Formula  System  Functional  Remark  Result
dissociation of adsorbed Ir(hfac)(CO)2 into adsorbed Ir(hfac)(CO) and adsorbed CO on Ir(211) carrying 2.2 preadsorbed Si atoms per nm²  1.82 nm² cell, hfac: hexafluoroacetylacetonate  rev-vdW-DF2  -  Ir-C distance in the transition state (breaking bond) 2.26 Å; magnitude of the transition state's imaginary frequency (rigid slab) 54 cm-1; net Bader charge on the adsorbate in the transition state -1.76 e; zero-point correction to the forward barrier -0.06 eV
the aqueous cleavage of the Si-O bond of Si(CH2NH2)(OH)2-OSiH3 (a cluster model of a low-k film or a silane's monolayer) by H3PO4  3 further explicit waters, etchant at 1 mol/L, associative path  PBE0-D3(BJ)/SMD//B3LYP-D4  this method missed its lab check; the change with temperature is unreliable  log10 of the Eyring rate per bond in s⁻¹ (80 °C, 1 mol/L of etchant) 4.9; log10 of the Eyring rate per bond in s⁻¹ (160 °C, 1 mol/L of etchant) 6.2